At the DD-PBE0 on HSE06 geometries level, an O vacancy in bixbyite In2O3 (charge +1, spin 1/2, about C1 symmetry, nucleus: In with 6 O at 2.12 to 2.23 Å, 6.75 Å from the atom with the most spin) (remark: probably depends on the cell's size) shows a quadrupole coupling eQVzz/h of ¹¹⁵In of -110 MHz and a net spin on the atom (in its Voronoi cell) of 0.007 electrons.